{"compound": "YTiSi2O7", "space_group": "C2", "method": "HSE06", "remark": "doubtful", "calculated largest gap near E_F [eV]": 3.268}
{"compound": "Mg3Cd3S2Te4", "space_group": "P1, no. 1", "method": "PBEsol", "calculated largest gap near E_F [eV]": 1.121, "calculated E_LUMO − E_HOMO [eV]": 1.121}
{"compound": "Si6CGe5", "space_group": "C222, no. 21", "system": "neutral vacant Si site (next to 1 C), 24 atoms per supercell, pure elements as reference", "method": "LDA", "remark": "doubtful: it includes the strain energy of another functional's geometry", "defect formation energy [eV]": 2.09}
{"compound": "Pd2Ge", "space_group": "P31m, no. 157", "system": "substitutional Bi on the Pd site (11-fold site), 1 in every 18 substituted", "method": "PET-OMAD-S (machine-learned potential)", "substitution energy [eV]": 1.85}
{"compound": "KMgBi", "space_group": "P4/nmm, no. 129", "system": "neutral vacant Mg site, calculated in a cell of 24 atoms", "method": "r2SCAN", "mean radial displacement of the defect's first coordination shell (positive outward) [Å]": -0.011, "largest displacement of a host atom [Å]": 0.118}
{"compound": "HoPO4(110) slab", "space_group": "I41/amd, no. 141", "system": "4.9 Å thin film", "method": "r²SCAN+SOC", "E_vac − E_CBM [eV]": 5.10}
{"compound": "FeRhNi2(100) slab", "space_group": "I4/mmm, no. 139", "system": "8.9 Å thin film", "method": "HSE12s", "D(E) averaged from about 0.2 eV below to about 0.2 eV above E_F [states/eV per atom]": 0.275, "spin polarization near the Fermi level [%]": -12.05, "largest local magnetic moment (spin contribution) [μ_B]": 3.676}
{"compound": "MnAl2Ge(001) slab", "space_group": "Cmcm, no. 63", "system": "11.8 Å thin film", "method": "HSE06", "D(E) averaged from about 0.2 eV below to about 0.2 eV above E_F [states/eV per atom]": 0.388, "spin polarization near the Fermi level [%]": -15.68, "largest local magnetic moment (spin contribution) [μ_B]": 3.005}
{"compound": "RbH3O2", "space_group": "Cmc21, no. 36", "method": "GW (G0W0 from HSE06)", "calculated largest gap near E_F [eV]": 7.460, "calculated E_LUMO − E_HOMO [eV]": 7.460}
{"compound": "Pt4SSe4Te3", "space_group": "Pm, no. 6", "system": "neutral vacant Pt site (site 4 of 4), calculated in a cell of 24 atoms", "method": "rev-vdW-DF2", "D(E) averaged from about 0.4 eV below to about 0.4 eV above E_F [states/eV per atom]": 0.368}
{"compound": "WTi3Mo2C6", "space_group": "C2/m, no. 12", "method": "HSE06", "remark": "doubtful: it includes the strain energy of another functional's geometry", "formation energy [eV/atom]": -0.53}
{"compound": "BeCN2", "system": "(100)-oriented film, around 9 Å in thickness, indices relative to the ordered structure's axes, outermost C exchanged for Ge", "method": "HSE06", "calculated energy band gap [eV]": 1.41}
{"compound": "YPd2Ga(100) slab", "space_group": "Pnma, no. 62", "system": "7.3 Å thin film", "method": "PBEsol", "remark": "doubtful", "D(E) averaged from about 0.2 eV below to about 0.2 eV above E_F [states/eV per atom]": 0.626}
{"compound": "NbRuGe", "space_group": "P-6m2", "method": "HSE06", "D(E) averaged from about 0.4 eV below to about 0.4 eV above E_F [states/eV per atom]": 0.383}
{"compound": "La4IrZn3", "space_group": "Fmmm", "method": "BLYP", "D(E) averaged from about 0.4 eV below to about 0.4 eV above E_F [states/eV per atom]": 0.772}
{"compound": "Mg3Y3AgCuZn", "space_group": "P-6, no. 174", "system": "neutral Zn self-interstitial, 27 atoms per supercell, pure elements as reference", "method": "HSE06", "remark": "doubtful: it includes the strain energy of another functional's geometry", "defect formation energy [eV]": 0.73}